{"compound": "Rh₂CuAl₃", "space_group": "#156", "method": "PBEsol", "bulk modulus B [GPa]": 150}
{"compound": "HfTiOS", "space_group": "P-3m1", "method": "MACE-MPA-0 (machine-learned potential)", "bulk modulus B [GPa]": 208}
{"compound": "LuBiV₂O₈", "space_group": "#82", "method": "PET-OMat-S (machine-learned potential)", "bulk modulus B [GPa]": 138}
{"compound": "NiNbAl₂", "space_group": "#123", "method": "PBEsol", "bulk modulus B [GPa]": 159}
{"compound": "LiHfRhSi", "space_group": "F-43m", "method": "LDA", "bulk modulus B [GPa]": 172}
{"compound": "RbTaF₆", "space_group": "#225", "method": "PBEsol", "bulk modulus B [GPa]": 14}
{"compound": "Na₂AcYTe₃S", "space_group": "#6", "method": "PBEsol", "bulk modulus B [GPa]": 25}
{"compound": "HfRhPtAu", "space_group": "#47", "method": "LDA", "bulk modulus B [GPa]": 260}
{"compound": "NaGaSe₂", "space_group": "#166", "method": "PBEsol", "bulk modulus B [GPa]": 48}
{"compound": "Rb2CdBr4", "space_group": "I4/mmm", "method": "PBEsol", "bulk modulus B [GPa]": 18}
{"compound": "CaAl₂S₄", "space_group": "#166", "method": "rVV10", "bulk modulus B [GPa]": 41}
{"compound": "VPt", "space_group": "P4/mmm", "method": "PET-OMAD-S (machine-learned potential)", "bulk modulus B [GPa]": 254}
{"compound": "Sc₂InTe₂S₂", "space_group": "#12", "method": "PET-OMat-S (machine-learned potential)", "bulk modulus B [GPa]": 25}
{"compound": "MgCdSi₂As₄", "space_group": "#82", "method": "PBEsol", "bulk modulus B [GPa]": 65}
{"compound": "KNa5O2S", "space_group": "Cm", "method": "PBEsol", "bulk modulus B [GPa]": 26}
{"compound": "Sc₅Co₄Fe", "space_group": "#123", "method": "PBEsol", "bulk modulus B [GPa]": 130}
{"compound": "La₂Rh₃Ge", "space_group": "#166", "method": "HSE06", "bulk modulus B [GPa]": 128}
{"compound": "BaSc₂As₂", "space_group": "#139", "method": "PET-MAD-S 1.6 (machine-learned potential)", "bulk modulus B [GPa]": 49}
{"compound": "Sc₃SnTe₂", "space_group": "#71", "method": "HSE06", "bulk modulus B [GPa]": 67}
{"compound": "LaNiAl₂", "space_group": "#63", "method": "PBEsol", "bulk modulus B [GPa]": 83}
{"compound": "CrW₃Si₈", "space_group": "#21", "method": "SevenNet-l3i5 (machine-learned potential)", "bulk modulus B [GPa]": 190}
{"compound": "VGeSi", "space_group": "#107", "method": "PBEsol", "bulk modulus B [GPa]": 164}
{"compound": "Ag₅Cu", "space_group": "#47", "method": "PBEsol", "bulk modulus B [GPa]": 124}
{"compound": "LiGaS₂", "space_group": "#122", "method": "PET-OMat-S+D3(BJ) (machine-learned potential)", "bulk modulus B [GPa]": 49}
{"compound": "Co₇Al₂", "space_group": "#164", "method": "r2SCAN", "bulk modulus B [GPa]": 179}
{"compound": "Hg₃SSeTe", "space_group": "#44", "method": "Stillinger-Weber (force field)", "bulk modulus B [GPa]": 51}
{"compound": "WZn2Ga", "space_group": "P4/mmm", "method": "vdW-DF2", "bulk modulus B [GPa]": 105}
{"compound": "BeCdZn₂S₄", "space_group": "#160", "method": "MACE-MPA-0 (machine-learned potential)", "bulk modulus B [GPa]": 67}
{"compound": "Cs₂AuCl", "space_group": "#63", "method": "PET-MAD-S 1.6 (machine-learned potential)", "bulk modulus B [GPa]": 13}
{"compound": "La₃P₂Se", "space_group": "#71", "method": "HSE06", "bulk modulus B [GPa]": 77}
{"compound": "Mn₂Hg₂SeTe₃", "space_group": "#156", "method": "MACE-MPA-0 (machine-learned potential)", "remark": "not the ground state", "bulk modulus B [GPa]": 39}
{"compound": "TiAlSe", "space_group": "#129", "method": "optPBE-vdW", "bulk modulus B [GPa]": 92}